{"formula": "NaCa3Dy2Ru6Si6", "sg": "P4mm", "xc": "DFT-r2SCAN", "V/N [A^3/atom]": 20.1}
{"formula": "(10-10) barium platinate surface", "sg": "P6_3/mmc", "xc": "DFT-r2SCAN", "surface formation energy [J/m2]": 0.78}
{"formula": "(111) ZrSnO4 surface", "sg": "P2/c", "xc": "DFT-PBEsol", "surface formation energy [J/m2]": 1.18}
{"formula": "TiGeSe3", "sg": "Fddd", "xc": "r2SCAN+rVV10", "bulk modulus K [GPa]": 39}
{"formula": "HoAlO3", "sg": "Pnma", "xc": "DFT-HSE06", "remark": "4f levels left out", "calculated smallest valence-to-conduction band separation at the same k-point [eV]": 7.67}
{"formula": "CaHf2N2", "sg": "C2/m", "xc": "DFT-r2SCAN", "formation energy [eV/atom]": -1.35}
{"formula": "Cr2Zr2SiO12", "sg": "Pbcn", "xc": "DFT-HSE06", "calculated smallest valence-to-conduction band separation at the same k-point [eV]": 3.22}
{"formula": "Ho5Ir4Si10", "sg": "P4/mbm", "case": "face: (0 0 1)", "xc": "DFT-r2SCAN", "{001} Wulff area fraction [%]": 0.0}
{"formula": "kyawthuite (BiSbO4)", "sg": "C2/c", "case": "(100) surface", "xc": "DFT-r2SCAN", "remark": "may be polar", "surface formation energy [J/m2]": 1.69}
{"formula": "MgS", "sg": "F-43m", "xc": "HSE06 with spin-orbit coupling", "calculated band gap [eV]": 4.50}
{"formula": "LiTa3O8", "sg": "P2_1/c", "xc": "DFT-r2SCAN", "mass density [g/cm3]": 8.20, "signed distance to the hull of all other phases (positive above) [meV atom⁻¹]": -11, "cohesive energy (E_coh) [eV/atom]": 7.06}
{"formula": "Cd2OF2", "sg": "Ibca", "xc": "DFT-HSE06", "calculated smallest valence-to-conduction band separation at the same k-point [eV]": 2.80, "calculated energy gap including spin-orbit interaction [eV]": 2.79}
{"formula": "(0001) HgSb2O6 surface", "sg": "P-31m", "xc": "r2SCAN+rVV10", "ionization potential (semilocal DFT) [eV]": 7.50, "electron affinity at the semilocal level [eV]": 6.34}
{"formula": "Co12Zn4N3", "sg": "Im-3m", "xc": "DFT-r2SCAN", "bulk modulus K [GPa]": 207}
{"formula": "(CH4)(S8)2", "sg": "P-4", "xc": "r2SCAN+rVV10", "mass density [g/cm3]": 1.86, "signed distance to the hull of all other phases (positive above) [meV atom⁻¹]": 11, "cohesive energy (E_coh) [eV/atom]": 3.21}
{"formula": "Mg31Zn8RuO40", "sg": "Cmmm", "xc": "DFT-r2SCAN", "mass density [g/cm3]": 4.45, "signed distance to the hull of all other phases (positive above) [meV atom⁻¹]": 37, "cohesive energy (E_coh) [eV/atom]": 4.93}
{"formula": "Hg3W8S16", "sg": "P-3m1", "xc": "DFT-r2SCAN", "mass density [g/cm3]": 7.49, "signed distance to the hull of all other phases (positive above) [meV atom⁻¹]": 17, "cohesive energy (E_coh) [eV/atom]": 4.95}
{"formula": "ZnAl2P4H4", "sg": "I-4", "case": "carriers: holes", "xc": "HSE06 with spin-orbit coupling where it matters, at 300 K", "m*_DOS,h (HSE06) [m_0]": 1.68}
{"formula": "MoGaAl", "sg": "Cmcm", "xc": "r2SCAN+rVV10", "shear modulus of elasticity [GPa]": 111, "Young's modulus of elasticity [GPa]": 272}
{"formula": "AgCdVO4", "sg": "Pnma", "xc": "DFT-r2SCAN", "calculated band gap [eV]": 2.38}
{"formula": "Ti4Ge3Si", "sg": "P21/m", "xc": "DFT-r2SCAN", "mass density [g/cm3]": 5.81, "signed distance to the hull of all other phases (positive above) [meV atom⁻¹]": 32, "cohesive energy (E_coh) [eV/atom]": 5.04, "Fermi-level density of states [per eV per atom]": 0.22}
{"formula": "Ba4GeTe2", "sg": "Pbam", "xc": "r2SCAN+rVV10", "total magnetic moment per atom [μB per atom]": 0.00}
{"formula": "Li3Ga6N7", "sg": "R-3m", "xc": "the study of doping limits (r2SCAN, against HSE06's band edges)", "p-type doping limit relative to the valence band maximum [eV]": 1.68, "n-type Fermi-level limit below E_C [eV]": 1.06, "lower of the n-type and p-type doping limits [eV]": 1.06}
{"formula": "RbSc3Zr4B12O2", "sg": "P-6m2", "xc": "DFT-r2SCAN", "V/N [A^3/atom]": 11.0}
{"formula": "Zr4C2O3", "sg": "R-3m", "xc": "DFT-r2SCAN", "shear modulus of elasticity [GPa]": 112, "Young's modulus of elasticity [GPa]": 285}
{"formula": "KSrSc2Zn8", "sg": "P6/mmm", "xc": "r2SCAN+rVV10", "V/N [A^3/atom]": 21.3}
{"formula": "(0001) KNb4Si8N16 surface", "sg": "P-6m2", "xc": "DFT-r2SCAN", "surface formation energy [J/m2]": 0.26}
{"formula": "LiBeGaAs2", "sg": "P-4m2", "xc": "DFT-r2SCAN", "V/N [A^3/atom]": 17.7}
{"formula": "CaHf2GeO7", "sg": "Cmcm", "case": "Cl_i", "xc": "r2SCAN, against HSE06's band edges", "donor depth below E_c [eV]": 3.94, "acceptor charge transition level referenced to the VBM [eV]": 2.19, "depth of the defect's deepest level from the nearer band edge [eV]": 2.19}
{"formula": "(110) Ba3PbSe4 surface", "sg": "Pm-3m", "xc": "r2SCAN+rVV10", "surface formation energy [J/m2]": 0.54}
{"formula": "La2Pd", "sg": "Fd-3m", "xc": "DFT-r2SCAN", "formation energy [eV/atom]": -0.51}
{"formula": "Cd2ZnBeSe4", "sg": "Pmn2_1", "xc": "the study of doping limits (r2SCAN, against HSE06's band edges)", "p-type doping limit relative to the valence band maximum [eV]": -0.46, "n-type Fermi-level limit below E_C [eV]": -0.14, "larger of the n-type and p-type doping limits [eV]": -0.14}